First-principles data

Q: What does rev-vdW-DF2 give for Si₃H₈(ads) → SiH₃SiH₂SiH₂(ads) + H(ads) on Si-terminated tetragonal MoSi₂(112), CO-precovered at 9.7 nm⁻² (periodic surface cell of 1.24 square nanometres) (remark: this method missed its lab check on clean surfaces' barriers; the layer has a lower arrangement that the search missed; the surface itself rearranges; counts from the reactant's rearranged layer; the top may be too high, as its layer is in a higher form than the reactant's; may include a further rebuilding of the surface; it binds differently on the clean surface; the top lies below the separated reactants or products)?
A: The transition-state destabilisation relative to the clean surface, both energies referenced to the gas (positive = less stable) is 0.47 eV.

Q: What does DD-PBE0 on HSE06 geometries give for a C–Ca defect pair (C_Al–Ca_Al) in α-Al₂O₃ (charge -1, spin 1/2, about C1 symmetry, nucleus: Al with 6 O at 1.83 to 1.97 Å, 2.7 Å from the atom with the most spin)?
A: The atomic spin population (Voronoi partitioning) is 0.009 electrons.

Q: What does HSE give for F occupying the oxygen site in a-In₂O₃ (n-type limit (E_F at the CBM), ½F₂ and ½O₂ reservoirs, O site with pre-defect bonds to In of 2.10, 2.18, 2.21 and 2.22 Å) (remark: a learned potential made the glass; not checked against measurements; one site in one model)?
A: The E_f (q = +1) is -1.59 eV.

Task: estimate the HSE result for a Ca–Sc defect pair (Ca_Al–Sc_Al) in w-AlN (charge 0, spin 1/2, about C1 symmetry, nucleus: N with 3 Al at 1.90 to 1.93 Å and 1 Ca at 2.23 Å, with the most spin).
Answer: a_iso(¹⁴N) 23.4 MHz, nitrogen-14 anisotropic hyperfine parameter (A∥ − a)/2 35.7 MHz, ¹⁴N nuclear quadrupole coupling constant 5.12 MHz, η 0.01, atomic spin population (Voronoi partitioning) 0.751 electrons and N_s↑ − N_s↓ in the atom's PAW sphere 0.018 electrons

Task: estimate the PBEsol on r2SCAN+rVV10 geometries result for a shorted capacitor of wurtzite AlN (0001) between Ru(0001) electrodes (8 cation planes thick, hcp Ru strained to fit the film, abrupt single-domain model, with 2/3 N added for each outermost cation at its top interface, polarized away from the top interface) (remark: not checked against measurements; includes any change in the interface's reconstruction).
Answer: ΔE(stoichiometric → N-rich interface), with N taken from N₂ at 0 K, uncorrected 0.23 eV per N added

Q: What does DD-r2SCAN give for interstitial Mo in zinc-blende GaAs in F-43m (in its lowest form at each charge)?
A: The triply degenerate eigenvalue of the elastic dipole tensor (q = 0, > 0 for dilatation of the crystal) is 3.5 eV.

Task: estimate the LDA on rescaled PBEsol geometries result for the step edge parallel to [-12-10] between (10-10) terraces of Co in P6₃/mmc (no reconstruction, monolayer-high) (remark: the same calculation in r2SCAN+rVV10 missed its lab check).
Answer: step formation energy β per unit length extrapolated to infinite terrace width from 7.9–15.8 Å wide terraces 137.0 meV/Å

Q: What does harmonic transition-state theory on r2SCAN+rVV10//rev-vdW-DF2 give for the surface reaction TaI₅* + H* ⟶ TaI₄* + HI* over Si-terminated TaSi₂(10-12) with 13.8 nm⁻² of preadsorbed H (periodic surface cell of 1.53 square nanometres) (remark: the same calculation in rev-vdW-DF2 missed its lab check on clean surfaces' barriers; the surface itself rearranges; the layer rearranges into a higher form than its reference, and a lower one may exist; only an estimate, as no saddle converged; may be too fast, as any rise to the separated fragments isn't counted)?
A: The log₁₀(k_1/s⁻¹), forward step, per site with θ = 1 for each adsorbed reactant, T = 200 °C is -7.5, the log₁₀(k_1/s⁻¹), forward step, per site with θ = 1 for each adsorbed reactant, T = 300 °C is -4.0 and the log₁₀(k_1/s⁻¹), forward step, per site with θ = 1 for each adsorbed reactant, T = 400 °C is -1.5.

Q: What does r2SCAN on r2SCAN+rVV10 geometries give for a Si atom (bonded to 2 N and 2 C) of intact adsorbed SiMe2(NMe2)2 on bare, unpassivated (101) surface of the anatase polymorph of TiO₂ (surface concentration Γ = 0.86 nm⁻²)?
A: The Bader atomic charge q(Si) in the electronic ground state is 2.90 e, the atoms-in-molecules (AIM) charge on Si with the core vacancy present and its charge counted is 2.22 e and the number of electrons gained by the adsorbate on core-hole formation from Bader analysis, which overestimates the charge transfer is 0.15.

Task: estimate the rev-vdW-DF2 result for the reaction HCHO* → HCO* + H* on Ru(0001) precovered with 9.8 CO per nm² (1.02 nm² cell) (remark: this method missed its lab check on clean surfaces' barriers).
Answer: E_a from the adsorbed reactant 0.36 eV, reverse barrier referenced to the products adsorbed separately 0.76 eV and transition-state destabilisation relative to the clean surface, both energies referenced to the gas (positive = less stable) 0.49 eV

Q: What does RPBE on r2SCAN geometries give for vacancy-mediated migration of Pd in ZrC in Fm-3m (occupying the Zr lattice site, associated with a missing Zr atom) (remark: not checked against measurements; a lower path may be missing; activation energies built on it missed their lab check)?
A: The migration barrier in all three dimensions is 4.47 eV and the E_saddle,max (solute hops) − E_min (solute–vacancy pair) is 4.32 eV.

Task: estimate the LAK on r2SCAN geometries result for SiGe (F-43m) with V on 3.12% of the Ge sites (7.3×10²⁰ cm⁻³) (ordered alloy, periodic array of neutral dopants, at the undoped r2SCAN lattice, no spin-orbit coupling) (remark: the same calculation in HSE06 missed its lab check).
Answer: computed band gap change of the undoped host at the same hole concentration in a jellium background 0.015 eV, hole optical effective mass (undoped host, same hole concentration, jellium background) 0.335 mₑ and unscreened plasma frequency ħω_p (undoped host, same hole density, compensating jellium) 1.74 eV

Q: What does RPBE on rescaled r2SCAN geometries give for an extra Cl atom in amorphous Al60Ti40 (in one cell, at the highest saddle of the easiest endless path, with nearby atoms Ti 2.26, Al 2.29, Ti 2.33, Ti 2.34 Å away, without zero-point energy) (remark: not checked against measurements; a most stable site has a host atom moved to another place, and a lower one may have been missed; for H in metallic glasses such barriers are mostly above the measured ones; a learned potential made the glass)?
A: The diffusion activation energy E_D is 1.76 eV.

Task: estimate the BEEF-vdW on rev-vdW-DF2 geometries result for an ordered monolayer of the thiol C12H26S (R-SH → RS* + ½ H2, R = dodecyl) on clean ZrN(100) surface (4.77 molecules/nm², 1 per cell) (remark: not checked against measurements).
Answer: average reaction energy per adsorbate (uncoated surface and gas as reference, negative = favourable) -2.42 eV and work function of the bare surface 2.72 eV

Task: estimate the r2SCAN+rVV10 result for the reaction Ge-Ge + H2O → Ge-OH + H-Ge of one molecule with one Ge-Ge bond in amorphous GeSe (at one 2.47 Å bond picked as typical, with the attacked Ge bonded to 2 Se and 2 Ge, and the leaving Ge to 2 Se and 2 Ge at angles of 91°, 102° and 151° to the bond, with the molecule beside it, before it reacts) (remark: a learned potential made the glass).
Answer: net Bader charge of the germanium atom under attack 0.53 e, Bader charge on the leaving Ge atom 0.52 e, Bader effective charge of the O atom originating from the molecule -1.27 e and q_Bader(transferred H) 0.61 e

Q: What does PBEsol + defect scattering theory give for one excess C atom in CoSi₂ in Fm-3m (having replaced one Co by kick-out, that Co pushed off its site) (remark: not checked against measurements; less reliable, as a host atom has left its site; another form may be the real one; probably only metastable against splitting into two defects)?
A: The residual resistivity per atomic percent in the dilute limit is 20.4 μΩ cm per at.%.

Q: What does HSE06-D3(BJ)//r2SCAN+rVV10 with a ωB97M-V cluster correction give for the etch step (*N)2(*NH)Si(OH) + HF(g) + H2O(g) → (*N)2SiF(OH)···*NH2 + H2O(g) (HF adding across the Si-N back bond (to *NH), with H2O as the proton's relay) on (0001) surface of β-Si₃N₄ terminated by NH₂ (6.0 nm⁻²) and NH (6.0 nm⁻²) (lateral cell size: 1.50 nm²) (remark: r2SCAN+rVV10 missed its lab check on barriers; a proton is already shared or passed in the adsorbed state)?
A: The activation energy barrier with the start of the path taken as zero is 1.42 eV.

Task: estimate the G0W0@ωB97X-D3(BJ)//ωB97X-D3(BJ) result for gaseous Cu(acac)(PMe3) (name: (acetylacetonato)(trimethylphosphine)copper) (remark: not checked against measurements).
Answer: vertical ionization energy from occupied level 19 (counted from the HOMO, degenerate levels as one) 15.3 eV, vertical ionization energy from occupied level 20 (counted from the HOMO, degenerate levels as one) 15.3 eV, vertical ionization energy from occupied level 21 (counted from the HOMO, degenerate levels as one) 15.5 eV, vertical ionization energy from occupied level 22 (counted from the HOMO, degenerate levels as one) 15.8 eV, vertical ionization energy from occupied level 23 (counted from the HOMO, degenerate levels as one) 16.7 eV and vertical ionization energy from occupied level 24 (counted from the HOMO, degenerate levels as one) 18.3 eV

Q: What does HSE give for a C-for-O substitution in B1 MgO (spin-polarized, total moment 1 μB at charge state +3 and 2 μB at charge state +2, not the lowest-energy structure but a metastable one at charge state +3) (remark: it has rearranged away from the named sites; one charge is never the lowest (negative U); such energies were too low in their lab check)?
A: The photon energy of vertical emission on electron capture at charge +3, if radiative is 2.77 eV and the vertical absorption energy for exciting a valence band electron to the defect at charge +3 is 3.77 eV.

Q: What does ωB97M-V without VV10//ωB97X-D3(BJ) give for gaseous IrCp(vtms) (name: (cyclopentadienyl)(vinyltrimethylsilane)iridium) (remark: not checked against measurements)?
A: The mean static electronic polarizability ⟨α⟩ is 25.7 Å³.

Task: estimate the LAK on r2SCAN geometries result for an O atom (bonded to 3 Ga; 2.98 Å from the defect) at an O vacancy (charge 0; the missing O was bonded to 3 Ga; nearest metals Ga at 1.5 Å, Ga at 1.7 Å, Ga at 2.5 Å, Ga at 3.3 Å and Ga at 3.5 Å) in amorphous oxide with a metal composition of In:Ga:Zn = 1:4:1 (remark: such values missed their lab check; a learned potential made the glass).
Answer: ¹⁷O NMR quadrupolar coupling parameter C_Q 4.47 MHz

Task: estimate the HISS result for P on In's site near the interface of Al2O3 on In-terminated InP(001) (0.9 Å into the InP from interface 1, the upper cation-terminated (001) face of InP against Al2O3, at a site bonded to 2 O + 2 P) (remark: one site in one model; shallow levels aren't counted; includes a wider rearrangement of the stack).
Answer: most stable defect charge state with the Fermi energy at the valence-band maximum of InP 2 e and stable defect charge state at E_F = E_C of InP 0.00 e

Task: estimate the B3LYP-D4/C-PCM result for the aqueous cleavage of the Si-Si bond of Si(OH)F-Si on an edge of a ten-atom silicon cage capped with H, as on a (100) face (a cluster model of silicon), by water (helped by H₃PO₄) (with 3 extra explicit water molecules and 1 M etchant, via an associative route) (remark: this method missed its lab check).
Answer: Gibbs free energy rise ΔG (25 °C, between the two barrier-defining points of ωB97M-V) 98.4 kJ mol⁻¹

Task: estimate the G0W0@ωB97X-D3(BJ)//ωB97X-D3(BJ) result for gaseous MgEt(OH) (name: ethyl(hydroxo)magnesium).
Answer: vertical ionization energy from occupied level 1 (counted from the HOMO, degenerate levels as one) 9.1 eV

Q: What does PBE0-D3(BJ)//ωB97X-D3(BJ) give for ReCl₅ + HN(CH₃)₂ → Re(N(CH₃)₂)Cl₄ + HCl (protonolysis, gas phase) (remark: the same calculation in ωB97M-V missed its lab check on transition metals' reaction enthalpies; strong spin-orbit coupling is left out)?
A: The ΔH_rxn at 298 K is -58.8 kJ mol⁻¹.

Q: What does HSE06 on r2SCAN+rVV10 geometries give for a slab model of the orthorhombic Pca21 HfO₂ (101) surface (free-standing, 8 cation layers) (polarization along c, per 36 Å² cell: 1 H₂O on each side, 1 H⁺ removed from the positive side and added to the negative side) (remark: not checked against measurements; the bare film is only metastable; sensitive to the arrangement of H)?
A: The IP − IP_bare (each from the bulk valence band edge and averaged over both faces) is -0.28 eV.

Task: estimate the r²SCAN result for a free-standing 2 nm thick (0001) film of Cu2Al3 in P-3m1 (20 atomic layers, both faces Al-terminated and cut 0.95 Å above the next Cu layer) (remark: magnetic here, unlike the bulk, perhaps spuriously; another spin state competes).
Answer: N(E_F) 0.254 states/(eV atom)

Task: estimate the HSE result for a substitutional Cr atom in diamond (C) (charge 0, spin 1, about Td symmetry, nucleus: C with 3 C at 1.50 to 1.51 Å and 1 Cr at 1.78 Å, 1.78 Å from the atom with the most spin, mean of 4 alike).
Answer: ¹³C hyperfine A-tensor eigenvalue closest to zero -19.2 MHz, intermediate-magnitude principal value of the ¹³C hyperfine tensor -19.2 MHz, largest-magnitude principal component of the carbon-13 HFC tensor -21.6 MHz and core-polarization contribution to the ¹³C isotropic hyperfine coupling constant 5.43 MHz

Task: estimate the ωB97M-V/SMD//B3LYP-D4 result for the third intermediate in the aqueous cleavage of the Si-O bond of SiF-O at a corner of the prism Si6O9, on the edge between its two triangles, whose other corners bear H (a cluster model of SiO2) by water (3 further explicit waters, in pure water, associative path; at this point: adduct).
Answer: Wiberg bond index of the Si–O bond to the leaving group 0.33, IAO charge on the central Si atom 1.93 e and leaving-oxygen IAO charge -0.86 e

Task: estimate the HSE06-D3(BJ)//r2SCAN+rVV10 with a ωB97M-V cluster correction result for the reaction O-SiH2(NEt2)* + H2O2 → O-SiH2(OOH)* + HNEt2 (co-reactant's ligand exchange; following O-H* + SiH2(NEt2)2 → O-SiH2(NEt2)* + HNEt2; the grafted Si is bonded to one O of the surface) on α-cristobalite SiO₂(101) with a single-silanol surface concentration of 4.9 × 10¹⁴ cm⁻² (computational cell spanning 1.63 nm^2) (remark: not checked against measurements).
Answer: reactant E_ad (negative for exothermic adsorption) -0.63 eV

Q: What does r²SCAN give for a La-for-Ga substitution in corundum-type Ga₂O₃ (neutral, La relaxed off-center)?
A: The d(La–O) for the 3 closest O neighboring La or its starting site is 2.20 Å, the k_stretch(La–O) for the 3 nearest O neighbouring La or its starting site is 11.1 eV/Å², the La–O distance (4th to 6th nearest O among the neighbors of La and of its initial site) is 2.53 Å and the longitudinal spring constant between lanthanum and its 4th through 6th nearest oxygen atoms among the neighbors of its relaxed and initial positions is 2.1 eV/Å².

Q: What does r2SCAN molecular dynamics give for a recoiling C atom in SiC in P63mc (4H polytype, on one of the polytype's inequivalent sites, bonded to 4 Si, 192-atom cell at 0 K, kicked about 3° off [000-1], 3° from pointing at a bonded neighbour, on a line that passes 0.1 Å from the Si atom 1.9 Å ahead, one trajectory after a recoil of 97.2 eV)?
A: The number of carbon vacancies remaining is 1, the number of silicon vacancies remaining is 0.00, the number of displaced atoms remaining (interstitial, off-site or antisite) is 4, the number of replacement atoms (excluding antisites) is 1 and the final distance of the primary recoil atom from its original lattice site is 2.3 Å.